First-principles data

the reaction Ir(cyclo[CH2CH2CHCHCH2CHCHCH])* → Ir* + cyclo[CH2CH2CHCHCH2CHCHCH]* on Ir(100) by RPBE//rev-vdW-DF2 (remark: DFT didn't follow the whole path) => barrier height from the adsorbed reactant to the transition state 1.43 eV
the reaction CH3OH* → CH3* + OH* on Rh(211) precovered with 1.7 (MeCp) per nm², 1.78 nm² cell by RPBE//rev-vdW-DF2 (remark: the layer has a lower arrangement that the search missed; a lower path, on which other bonds change too, may exist) => barrier height from the adsorbed reactant to the transition state 1.77 eV, reverse reaction barrier with respect to separately adsorbed products 2.84 eV, apparent activation barrier, referenced to the gas-phase reactant 1.65 eV
loss of one H atom from adsorbed HCOOH to the Ru(0001) surface, leaving COOH* and H*, at an oxygen precoverage of 9.8 atoms per nm², 1.02 nm² cell by r²SCAN+rVV10//rev-vdW-DF2 (remark: the same calculation in rev-vdW-DF2 missed its lab check on clean surfaces' barriers; the barrier may be too high, as the path starts above the reactants' lowest state) => barrier height from the adsorbed reactant to the transition state 1.07 eV, reverse reaction barrier with respect to separately adsorbed products 0.89 eV, transition-state destabilisation relative to the clean surface, both energies referenced to the gas (positive = less stable) 0.82 eV